Calculated properties

Task: estimate the r²SCAN+rVV10 result for germanium selenide (GeSe) [No. 63].
Answer: net magnetization 0.0 μB per atom